{"compound": "Nb2ScLuO8", "space_group": "#8", "method": "AM05", "me* [m_e]": 1.06}
{"compound": "Sn2HfBa3O9", "space_group": "#164", "method": "vdW-DF3-opt1", "me* [m_e]": 0.29}
{"compound": "Mo4TeSSe6", "space_group": "Cm", "method": "BEEF-vdW", "me* [m_e]": 0.77}
{"compound": "Na2TaBiO6", "space_group": "R3", "method": "v2-sregTM", "me* [m_e]": 0.47}
{"compound": "GaIn4As4Sb", "space_group": "#160", "method": "DFT-HSE06", "remark": "doubtful: the gap is so narrow that the bands may be inverted", "me* [m_e]": 0.02}
{"compound": "Mg3K2GeP4", "space_group": "#21", "method": "EV93", "me* [m_e]": 0.48}
{"compound": "Na2YAgI6", "space_group": "R3", "method": "DFT-HSE06", "remark": "doubtful", "me* [m_e]": 1.27}
{"compound": "HgPbS2", "space_group": "#156", "method": "DFT-r2SCAN", "me* [m_e]": 0.17}
{"compound": "BaSr2CaSe3S", "space_group": "Pm", "method": "optB88-vdW", "remark": "doubtful", "me* [m_e]": 0.39}
{"compound": "SnCdNa2Te4", "space_group": "#82", "method": "GAM", "me* [m_e]": 0.21}
{"compound": "B2NP", "space_group": "#115", "system": "+2.4% biaxial strain in the (001) plane, other dimensions held", "method": "GFN1-xTB (tight binding)", "me* [m_e]": 0.99}
{"compound": "Ca3SSe2", "space_group": "Immm", "method": "DFT-r2SCAN", "remark": "doubtful", "me* [m_e]": 0.41}
{"compound": "HgTeSeS", "space_group": "#12", "method": "r2SCAN+D4", "me* [m_e]": 0.28}
{"compound": "AgCuSO4", "space_group": "#82", "method": "DFT-r2SCAN", "me* [m_e]": 0.55}
{"compound": "Sc2AgLiSe3Te", "space_group": "#1", "method": "DFT-r2SCAN", "me* [m_e]": 1.10}
{"compound": "LiAuK2S2", "space_group": "#12", "method": "r2SCAN+D3(BJ)", "me* [m_e]": 0.68}
{"compound": "ZrSrO2Se", "space_group": "#99", "method": "TASK", "me* [m_e]": 0.50}
{"compound": "CsRbOsO2F4", "space_group": "Cm", "method": "DFT (LDA)", "me* [m_e]": 3.50}
{"compound": "Al2GaYN4", "space_group": "#111", "system": "on the lattice of InGaAl2N4", "method": "AM05", "me* [m_e]": 0.25}
{"compound": "ZnCdMg2O4", "space_group": "#166", "method": "DFT-PBEsol", "me* [m_e]": 0.25}
{"compound": "Sb2SSeTe", "space_group": "P21/m", "method": "HSE06+D3(BJ)", "remark": "doubtful: the gap is so narrow that the bands may be inverted", "me* [m_e]": 0.15}
{"compound": "Al5P2As3", "space_group": "#119", "method": "DFT-HSE06", "remark": "doubtful", "me* [m_e]": 0.32}
{"compound": "HgZnBeTe3", "space_group": "#9", "method": "GLLB-SC", "me* [m_e]": 0.11}
{"compound": "CuGa3Sb2Te2", "space_group": "P-4m2", "method": "DFT-HSE06", "me* [m_e]": 0.05}
{"compound": "HfCdN2", "space_group": "#122", "method": "MS-B86bl", "me* [m_e]": 0.47}
{"compound": "Al2PSbO8", "space_group": "#65", "method": "DFT (LDA)", "me* [m_e]": 0.36}
{"compound": "TiZrSr2N4", "space_group": "#99", "method": "WC", "remark": "doubtful", "me* [m_e]": 0.29}
{"compound": "AuKSe", "space_group": "#62", "method": "DFT-PBEsol", "me* [m_e]": 0.40}
{"compound": "magnesium gallium selenide", "space_group": "#82", "method": "MS1", "me* [m_e]": 0.22}
{"compound": "Rb2CdGeS4", "space_group": "I-4", "method": "DFT-PBEsol", "me* [m_e]": 0.35}
{"compound": "KNaMg2Sn4O10F2", "space_group": "C2/m", "method": "r2SCAN+rVV10", "me* [m_e]": 0.42}
{"compound": "Ag3RbTe2", "space_group": "#164", "method": "DFT-PBEsol", "me* [m_e]": 0.59}